First-principles data

With hybrid DFT (HSE06), we obtain for Rb2UI2Cl4 (space group I4/mmm) a largest absolute integrated magnetization in any U atomic sphere of 1.86 Bohr magnetons.
With DFT (r2SCAN), we obtain for CrMnFe6 (space group R-3m) a real relative permittivity (n² − k²) at 633 nm of -0.25 and an imaginary permittivity ε″ at 633 nm of 32.
With hybrid DFT (HSE06), we obtain for Cs<sub>2</sub>Pa<sub>3</sub>PuO<sub>12</sub> (space group R-3m) a calculated electronic band gap of 2.8 eV.
With DFT (r2SCAN), we obtain for ScHfCoSi<sub>2</sub> (space group C2/m) a logarithmic volume derivative of the magnetic moment of 4.12 and a bulk modulus of 147 GPa.
With DFT (r2SCAN), we obtain for CaPd3Au (space group Imma) a Ca 3d contribution to N(E<sub>F</sub>) in states per eV per Ca atom of 0.11, a Pd 4d contribution to N(E<sub>F</sub>) in states per eV per Pd atom of 0.49 and an Au 5d contribution to N(E<sub>F</sub>) in states per eV per Au atom of 0.079.
Calculations on Sr<sub>3</sub>B<sub>2</sub>S<sub>6</sub> (space group C2/c) with DFT (r2SCAN) yield an average QTAIM charge of Sr of 1.56 e, an average QTAIM charge of B of 1.73 e and an average QTAIM charge of S of -1.36 e.
Calculations on DyIr2B2 (space group Fddd) with DFT (r2SCAN) yield a stiffness matrix element C<sub>11</sub> of 229 GPa, a stiffness matrix element C<sub>12</sub> of 169 GPa, a stiffness matrix element C<sub>13</sub> of 218 GPa, a stiffness matrix element C<sub>22</sub> of 353 GPa, a stiffness matrix element C<sub>23</sub> of 145 GPa and a stiffness matrix element C<sub>33</sub> of 267 GPa.
Calculations on Ba12Cl5F19 (space group P-62m) with DFT (r2SCAN) yield a DOS effective mass m<sub>d</sub>* of the conduction band of 0.70 m_e, an electron effective density of states (Nc) at 300 K of 1.5e+19 cm^-3, an energy separation to the next conduction band of 0.38 eV, a hole mass of 13 m_e, a hole density-of-states effective mass of 12 m_e and an effective valence band density of states (300 K) of 1e+21 cm^-3.
Calculations on Ba<sub>2</sub>Pt<sub>3</sub>O<sub>8</sub> (space group C2/m) with r²SCAN shifted to the HSE06 gap yield a calculated absorption edge offset above E<sub>g</sub> of 0.17 eV, an optical absorption edge at 10 μm⁻¹ (direct transitions only) of 3.95 eV, an α<sub>direct</sub> at λ = 589 nm of 0.00 per μm and a η<sub>max</sub> of an ideal 0.5 μm thick solar cell (direct transitions only) of 8.0 %.
Calculations on cuspidine-type Sr<sub>4</sub>Si<sub>2</sub>O<sub>7</sub>F<sub>2</sub> with DFT (r2SCAN) yield a stiffness matrix element C<sub>46</sub> of 0.5 GPa.
Calculations on GeOSe (space group P2<sub>1</sub>/c) with r²SCAN+rVV10 yield a stiffness matrix element C<sub>44</sub> of 9.6 GPa, a stiffness matrix element C<sub>55</sub> of 20.1 GPa, a stiffness matrix element C<sub>66</sub> of 13.2 GPa, a stiffness matrix element C<sub>15</sub> of -8.7 GPa, a stiffness matrix element C<sub>25</sub> of -0.6 GPa and a stiffness matrix element C<sub>35</sub> of -8.0 GPa.
Calculations on La<sub>3</sub>Ru<sub>2</sub>Cu (space group P4/mmm) with DFT (r2SCAN) yield a lanthanum 5d occupation number per atom of 2.2, an occupied La 5d band centre relative to E<sub>F</sub> of -2.18 eV, a lanthanum 4f occupation number per atom of 0.2, an occupied La 4f band centre relative to E<sub>F</sub> of -1.55 eV, a ruthenium 4d occupation number per atom of 7.4 and an occupied Ru 4d band centre relative to E<sub>F</sub> of -1.70 eV.
Calculations on YbCN2 (space group Pnma) with hybrid DFT (HSE06) yield a calculated minimum vertical gap between the valence and conduction bands of 2.54 eV, a calculated energy gap including spin-orbit interaction of 1.85 eV and a calculated direct band gap with SOC of 1.94 eV.
Calculations on K<sub>3</sub>(HF)<sub>2</sub>(HSO<sub>4</sub>)(SO<sub>4</sub>) (space group C2) with r²SCAN shifted to the HSE06 gap yield a RI (long-wavelength limit) of 1.49, an ion-clamped dielectric constant of 2.21, a refractive index at 589 nm of 1.49, a double refraction at long wavelengths of 0.017, a Δn(589 nm) of 0.017 and an Abbe no. of 91.
With DFT (r2SCAN), we obtain for Mg<sub>4</sub>IrGe (space group C2/c) a D(E<sub>F</sub>) of 0.54 per eV per atom.
Calculations on SiPF (space group P3m1) with r²SCAN+rVV10 yield an ab-plane effective electron mass of 0.22 m_e.